lanthanum platinum borocarbide in I4/mmm by DFT (PBEsol) -> (ρλ)_c 10.72 10⁻¹⁶ Ω m²
Zr2VCN2 in P3m1 by DFT (PBEsol) -> formation energy per atom -1.36 eV per atom
cadmium selenite in R-3c by r2SCAN+D3(BJ) -> near-Fermi-level density of states (DOS, window half-width ≈ 0.2 eV) 0.708 states/eV per atom
barium antimonate in P-31m by GLLB-SC (remark: doubtful) -> hole effective mass (harmonic mean over directions) 2.164 m₀